MACE-MPA-0 (machine-learned potential) gives a neutral S vacancy (V_{S}) (site 1 of 5) in Zn₅MgS₅Se (space group P3m1) (36-atom cell, from the pure elements) a formation energy of 3.68 eV.